First-principles data

- L12 FeNi3(111), film thickness 4.0 Å: PBEsol (remark: doubtful) DOS(EF) 1.213 states/eV per atom
- PbZr3O4F6 (space group No. 225), neutral vacancy on the F sublattice (V_{F}), supercell size: 28 atoms: PBEsol average outward breathing displacement of the defect's nearest neighbours 0.123 Å, maximum change in position of a host atom 0.165 Å
- WZ aluminium arsenide: r2SCAN cell parameter a 4.005 Å, cell parameter along the c axis 6.589 Å, ρ_calc 3.697 g/cm3, nearest-neighbor distance averaged over all atoms 2.456 Å, minimum distance between any two atoms 2.456 Å [measured: AlAs (zincblende, F-43m): density 3.76 g/cm³ (calculated from lattice parameter)]
- PdPtF6(11-20) (space group No. 148), film thickness 7.9 Å: PBE surface energy per unit area 0.47 J m-2